DFT results

Formula	Symmetry	Case	Theory	Remark	ω_max(Γ) [cm^-1]
Mg2ZnCdO4	I-4	-	r2SCAN	without LO-TO splitting	555
Ta3TiRh2	P4mm	-	PET-OMat-S (machine-learned potential)	without LO-TO splitting	252
Sn4Si3C	P3m1	-	GFN1-xTB (tight binding)	without LO-TO splitting	548
NbFe2Ni	P4/mmm	under 2.5 GPa pressure	r2SCAN	without LO-TO splitting	289
K2HfTeO6	Fm-3m	-	r2SCAN+D3(BJ)	without LO-TO splitting	861
AuSn2	Pnnm	under biaxial strain of +4.5% in the (010) plane	r2SCAN	without LO-TO splitting	153
Y2ScPt6Pd3	C2/m	+1.5% equibiaxial strain in (010), other strain components zero	r2SCAN	without LO-TO splitting	201
Mg4SSeTe2	Cm	-	PBEsol	without LO-TO splitting	334
Cs2SrF4	I4/mmm	under 2 GPa pressure	HSE06	without LO-TO splitting	391
Sc4PAsBi2	P2/m	-	PET-OMat-S (machine-learned potential)	without LO-TO splitting	291
ordered Ga0.875Al0.125N	R3m	-	PBEsol	without LO-TO splitting	783
CsHgZn3As3	Pmm2	-	PET-OMAD-S (machine-learned potential)	without LO-TO splitting	206
vacancy-ordered double perovskite Cs2RuBr6	-	-	r2SCAN	doubtful: the run may have ended in a false, metastable or unconverged electronic or spin state; without LO-TO splitting	219
NbZrS2Te2	Cm	-	rVV10	without LO-TO splitting	314
Sn3GeS2Se6	P3m1	uniaxial [1-100] strain of +2.4%	SevenNet-0+D3(BJ) (machine-learned potential)	without LO-TO splitting	272
Bi2S2BrI	Pmm2	lattice fixed to that of Lu2S2BrI	MACE-MPA-0+D3(BJ) (machine-learned potential)	without LO-TO splitting	275